DFT results

* CsLiGeF6 (P312), +3% biaxial strain in the (0001) plane: HSE calculated direct band gap 8.447 eV, strain energy 4.542 meV atom⁻¹, mean in-plane stress σ∥ (positive = tensile) 1.342 GPa
* tetragonal KRb3Ag4Se4 (I4mm, No. 107): r²SCAN frequency of the lowest Γ-point optical mode (negative values denote imaginary frequencies) 29.98 1/cm
* CaBeZnTe3 (P3m1): HSE12s cell volume per atom 30.8 Å^3/atom
* RbLaSSe (R3m): HSE electron effective mass m* 0.59 m₀
* monoclinic Li2PbCl4 (C2/m, No. 12): GGA-PBEsol harmonic mean of the directional hole effective masses 1.410 m₀, VRH shear modulus G 5.92 GPa, Young's modulus E in the Hill approximation 15.06 GPa, Poisson's ratio (Voigt–Reuss–Hill average) 0.273, polycrystalline longitudinal sound velocity 2.369 km s⁻¹
* CaHgCl2 (R-3m), +3.38% shear strain between [0001] and [11-20]: GGA-PBEsol (remark: without LO-TO splitting) ω_max(Γ) 268 1/cm
* tetragonal Ti3Cu2 (I4/mmm, No. 139): EAM (force field) (remark: without LO-TO splitting) ω_max(Γ) 285 1/cm
* Be4TeS3 (Pm): rVV10 harmonic mean of the directional hole effective masses 0.375 m₀, VRH shear modulus G 19.68 GPa, Young's modulus E in the Hill approximation 49.82 GPa, maximum zone-centre vibrational frequency of the computational cell 616.1 1/cm, ΔE_mix vs. R-3m BeTe and R-3m BeS 48.99 meV atom⁻¹, Poisson's ratio (Voigt–Reuss–Hill average) 0.266
* orthorhombic W2IrCu (Cmmm, No. 65): GGA-PBEsol B0 305 GPa
* hexagonal V3C2Si (P63/mmc, No. 194): HSE density of electronic states g(E) within roughly 0.4 eV on either side of the Fermi level 0.497 states/eV per atom
* Mg4NiRh (Cmmm), -3% biaxial strain in the (010) plane: r²SCAN distance from rhodium to the furthest atom in its first coordination sphere 2.661 Å, ε⊥ (normal to the (010) plane) 1.922 %
* orthorhombic Cu6SnMoSe4S4 (Imm2, No. 44): r2SCAN50 calculated direct band gap 4.293 eV
* tetragonal CaTi2Pt3 (P4/mmm, No. 123): HSE cell volume per atom 17.7 Å^3/atom
* monoclinic In2GaAlP4 (Cm, No. 8), (100) biaxial strain, ε = -1.2%: AM05 calculated band gap Eg 1.22 eV; vs experimental value: unstrained Al0.25Ga0.25In0.5P (alloy, F-43m): band gap = 2.25 eV (disordered alloy, at direct-indirect crossover composition)
* hexagonal MgCN2 (P63/mmc, No. 194), uniaxial [1-100] strain of -1.2%: GGA-PBEsol strain energy 0.709 meV atom⁻¹, tension-positive uniaxial stress -1.572 GPa
* tetragonal BaSrTa2N2O4 (I4mm, No. 107): LDA (remark: doubtful: it includes the strain energy of another functional's geometry) formation energy from the elements -2.70 eV/atom
* monoclinic CdGeAsSb (Cc, No. 9), +2% equibiaxial strain in (100), other strain components zero: GGA-PBEsol (remark: without LO-TO splitting) ω_max(Γ) 233 1/cm
* GaAl2BP4 (R3m), -1.2% biaxial strain in the (0001) plane: GFN1-xTB (tight binding) cell volume per atom 19.0 Å^3/atom
* cubic Ca2ZrMnO6 (Fm-3m, No. 225), using the Sr2ZrMnO6 cell parameters: r²SCAN maximum local spin moment 2.608 Bohr magnetons
* cubic Ag2LiRhH6 (Fm-3m, No. 225): r²SCAN cell volume per atom 8.7 Å^3/atom
* CuAu-ordered CuInS2 (P-4m2): GW (G0W0 from HSE06) calculated direct band gap 0.940 eV; vs experimental value: CuInS2 (chalcopyrite, I-42d): band gap = 1.5 eV
* orthorhombic CaCuIn2 (Cmcm, No. 63), pressure: 1 GPa: r2SCAN+SOC density of electronic states g(E) within roughly 0.2 eV on either side of the Fermi level 0.277 states/eV per atom
* Ta6CSb (R-3): GGA-PBEsol c33 311.2 GPa, c44 16.40 GPa, Poisson's ratio (Voigt–Reuss–Hill average) 0.445, polycrystalline longitudinal sound velocity 3.967 km s⁻¹, vt (polycrystal) 1.245 km s⁻¹, Debye temperature derived from elastic moduli 165.3 K
* hexagonal TiNi6P4 (P-6m2, No. 187): HSE density of electronic states g(E) within roughly 0.4 eV on either side of the Fermi level 0.413 states/eV per atom
* famatinite-type Cu3AsSe4, shear strain of +1.5% between the [110] and [001] directions: HSE (remark: doubtful) calculated direct band gap 0.382 eV; vs experimental value: unstrained Cu3AsSe4 (I-42m): band gap = 0.88 eV (298 K)
* rhombohedral MgGe2 (R-3m, No. 166), using the MgSi2 cell parameters: vdW-DF2 density of electronic states g(E) within roughly 0.2 eV on either side of the Fermi level 0.345 states/eV per atom, mean magnitude of the group velocity on the Fermi surface 7.054 10⁵ m/s
* MoRu7 (P-6m2): HSE calculated band gap Eg 0.00 eV
* monoclinic Cu2HgSiSeS2Te (Cm, No. 8), uniaxial [100] strain of -1.5%: SevenNet-l3i5 (machine-learned potential) frequency of the lowest Γ-point optical mode (negative values denote imaginary frequencies) 21.50 1/cm
* tetragonal CaAg5Mg (I-4m2, No. 119): LDA (VWN) calculated band gap Eg 0.00 eV
* trigonal Co2Al2Si (P-3m1, No. 164): LDA frequency of the lowest Γ-point optical mode (negative values denote imaginary frequencies) 236.1 1/cm
* monoclinic Sn3SiO8 (C2, No. 5): GGA-PBEsol cell volume per atom 21.2 Å^3/atom
* KNaLiVTe4 (I-4): r2SCAN+D3(BJ) frequency of the lowest Γ-point optical mode (negative values denote imaginary frequencies) 34.16 1/cm